First-principles data

Crystal & System & Theory & Remark & Result \\
\hline
amorphous Al2O3 with 7.2 OH per nm² & C atom (in C12H33N4Zr; bonded to 3 H and C; C-C 1.51 Å) of reacted Zr(NEtMe)4 (turned into C12H33N4Zr (with H from the slab, on O)), coverage 0.45 per nm² & r²SCAN+rVV10 & one small patch, and a learned potential made the glass; the surface is metastable, as it has a lower form; other products may be lower & bond length C-H 1.09 Å; height above the adsorbate-free surface's top heavy atom 1.1 Å \\
uncovered, distorted (100) face of TaN in its cubic phase & C atom (bonded to 3 H and C; one of 6 alike) of intact adsorbed SiH2(NHtBu)2, coverage 0.65 × 10¹⁴ cm⁻² & r²SCAN+rVV10 & the thin slab distorts; the surface is metastable, as it has a lower form & bond length C-H 1.09 Å; bond length C-C 1.52 Å; height above the adsorbate-free surface's top heavy atom 3.2 Å \\
pristine W(110) & C atom (bonded to H and 2 C, and to 3 W of the surface) of intact adsorbed tricarbonyl(1,3-cyclohexadiene)ruthenium, coverage 0.88 × 10¹⁴ cm⁻² & r²SCAN+rVV10 & partly dissociated, with a bond stretched by over 18% & bond length C-H 1.17 Å; shortest bond length C-C 1.50 Å; longest bond length C-C 1.52 Å; shortest bond length C-W (to the surface) 2.32 Å; longest bond length C-W (to the surface) 2.51 Å; height above the adsorbate-free surface's top heavy atom 1.7 Å \\
hydroxylated β-Ga$_{2}$O$_{3}$(010) surface with 5.8 terminal and 5.8 bridging OH groups per nm² & C atom (in C5H5Mg; bonded to H, 2 C and Mg; one of 5 alike) of the adsorbed product of the step O-H* + MgCp2 → O-Mg(C5H5)* + CpH, coverage 0.73 × 10¹⁴ cm⁻² & r²SCAN+rVV10 & the product may have lower forms & bond length C-H 1.08 Å; bond length C-C 1.41 Å; bond length C-Mg 2.46 Å; height above the adsorbate-free surface's top heavy atom 1.8 Å \\